[RPBE on r²SCAN geometries] ScAl (space group Pm-3m), Ca migration by the vacancy mechanism, starting from Ca on Al's site and a vacancy of Al, whose lowest pair has Ca moved to Sc's site, rich limits set by the pure elements or spontaneous vacancies, ignoring other compounds (remark: the same calculation in r2SCAN missed its lab check; the whole cell distorts, so it may depend on the cell's size; an upper bound; diffusion in real samples may be far faster): Sc-rich activation energy for diffusion via equilibrium vacancies = 2.77 eV, Al-rich activation energy for diffusion via equilibrium vacancies = 3.63 eV
[optB86b-vdW on r²SCAN geometries] titanium trialuminide (space group I4/mmm), vacancy-mediated migration of ruthenium, starting from Ru on Al's site and a vacancy of Al, whose lowest pair has Ru moved to Ti's site, rich limits set by the pure elements or spontaneous vacancies, ignoring other compounds (remark: the same calculation in r2SCAN missed its lab check; an upper bound; diffusion in real samples may be far faster): Ti-rich activation energy for diffusion via equilibrium vacancies = 2.55 eV, Al-rich activation energy for diffusion via equilibrium vacancies = 3.09 eV
[RPBE on r²SCAN geometries] titanium (space group P6_3/mmc), vacancy-mediated migration of lithium, on Ti's site, paired with a vacancy of Ti (remark: the same calculation in r2SCAN missed its lab check on differences between solutes; a structure wasn't relaxed in its final electronic state): diffusion activation energy at the equilibrium vacancy concentration = 2.54 eV, diffusion activation energy at constant vacancy concentration = 0.46 eV
[RPBE on r²SCAN geometries] hafnium (space group P6_3/mmc), vacancy-mediated migration of yttrium, on Hf's site, paired with a vacancy of Hf (remark: the same calculation in r2SCAN missed its lab check on differences between solutes): diffusion activation energy at the equilibrium vacancy concentration = 3.06 eV, diffusion activation energy at constant vacancy concentration = 0.82 eV
[optB86b-vdW on r²SCAN geometries] titanium aluminum nitride TiAlN2 (space group I4_1/amd), vacancy-assisted diffusion of substitutional beryllium on nitrogen sites, an ordered alloy (remark: the same calculation in r2SCAN missed its lab check; diffusion in real samples may be far faster): Ea for diffusion, equilibrium cv, vs. N2 = 5.60 eV
[r2SCAN meta-GGA] niobium trialuminide (space group I4/mmm), vacancy-mediated migration of rhenium, starting from Re on Al's site and a vacancy of Al, whose lowest pair has Re moved to Nb's site, rich limits set by the pure elements or spontaneous vacancies, ignoring other compounds (remark: this method missed its lab check; an upper bound; diffusion in real samples may be far faster): Nb-rich activation energy for diffusion via equilibrium vacancies = 2.56 eV, Al-rich activation energy for diffusion via equilibrium vacancies = 3.20 eV
[r2SCAN meta-GGA] titanium aluminum nitride Ti2AlN (space group P6_3/mmc), vacancy-mediated migration of beryllium, on Al's site, paired with a vacancy of Al (remark: this method missed its lab check; diffusion in real samples may be far faster): activation energy of diffusion with equilibrium vacancies, referenced to bulk Al = 4.09 eV
[optB86b-vdW on r²SCAN geometries] TiC (space group Fm-3m), Ca migration by the vacancy mechanism, on Ti's site, paired with a vacancy of Ti, rich limits set by the pure elements or spontaneous vacancies, ignoring other compounds (remark: the same calculation in r2SCAN missed its lab check; an upper bound; a lower path may be missing; diffusion in real samples may be far faster): Ti-rich activation energy for diffusion via equilibrium vacancies = 8.08 eV, C-rich activation energy for diffusion via equilibrium vacancies = 7.22 eV
[r2SCAN meta-GGA] iridium oxide (space group P4_2/mnm), vacancy-mediated migration of antimony, on Ir's site, paired with a vacancy of Ir, rich limits set by the pure elements or spontaneous vacancies, ignoring other compounds (remark: this method missed its lab check; a structure wasn't relaxed in its final electronic state; diffusion in real samples may be far faster): Ir-rich activation energy for diffusion via equilibrium vacancies = 8.61 eV, O-rich activation energy for diffusion via equilibrium vacancies = 5.75 eV
[RPBE on r²SCAN geometries] trimolybdenum silicide (space group Pm-3n), vacancy-mediated migration of titanium, on Mo's site, paired with a vacancy of Mo, rich limits set by the pure elements or spontaneous vacancies, ignoring other compounds (remark: the same calculation in r2SCAN missed its lab check; diffusion in real samples may be far faster): Mo-rich activation energy for diffusion via equilibrium vacancies = 5.01 eV, Si-rich activation energy for diffusion via equilibrium vacancies = 4.60 eV
[r2SCAN meta-GGA] niobium nitride (space group P-6m2), vacancy-mediated migration of nickel, on N's site, paired with a vacancy of N, rich limits set by the pure elements or spontaneous vacancies, ignoring other compounds (remark: this method missed its lab check; diffusion in real samples may be far faster): Nb-rich activation energy for diffusion via equilibrium vacancies = 3.97 eV, N-rich activation energy for diffusion via equilibrium vacancies = 6.63 eV
[r2SCAN meta-GGA] Ni2Al3 (space group P-3m1), In migration by the vacancy mechanism, starting from In on Ni's site and a vacancy of Ni, whose lowest pair has In moved to Al's site, rich limits set by the pure elements or spontaneous vacancies, ignoring other compounds (remark: this method missed its lab check; an upper bound; diffusion in real samples may be far faster): Ni-rich activation energy for diffusion via equilibrium vacancies = 3.85 eV, Al-rich activation energy for diffusion via equilibrium vacancies = 2.25 eV
[optB86b-vdW on r²SCAN geometries] nickel disilicide (space group Fm-3m), migration of the nickel vacancy, self-diffusion, rich limits set by the pure elements or spontaneous vacancies, ignoring other compounds (remark: the same calculation in r2SCAN missed its lab check; diffusion in real samples may be far faster): Ni-rich activation energy for diffusion via equilibrium vacancies = 5.17 eV, Si-rich activation energy for diffusion via equilibrium vacancies = 4.18 eV
[r2SCAN meta-GGA] rhodium aluminide (space group Pm-3m), vacancy-mediated migration of vanadium, on Rh's site, paired with a vacancy of Rh, rich limits set by the pure elements or spontaneous vacancies, ignoring other compounds (remark: this method missed its lab check; an upper bound; diffusion in real samples may be far faster): Rh-rich activation energy for diffusion via equilibrium vacancies = 5.33 eV, Al-rich activation energy for diffusion via equilibrium vacancies = 3.55 eV
[PBEsol on r²SCAN geometries] platinum dialuminide (space group Fm-3m), vacancy-mediated migration of rhodium, on Al's site, paired with a vacancy of Al, rich limits set by the pure elements or spontaneous vacancies, ignoring other compounds (remark: the same calculation in r2SCAN missed its lab check; diffusion in real samples may be far faster): Pt-rich activation energy for diffusion via equilibrium vacancies = 2.34 eV, Al-rich activation energy for diffusion via equilibrium vacancies = 3.64 eV
[PBEsol on r²SCAN geometries] tungsten carbide (space group P-6m2), vacancy-mediated migration of zirconium, on W's site, paired with a vacancy of W, rich limits set by the pure elements or spontaneous vacancies, ignoring other compounds (remark: the same calculation in r2SCAN missed its lab check; may not be converged with the cell's size; diffusion in real samples may be far faster): W-rich activation energy for diffusion via equilibrium vacancies = 10.10 eV, C-rich activation energy for diffusion via equilibrium vacancies = 9.60 eV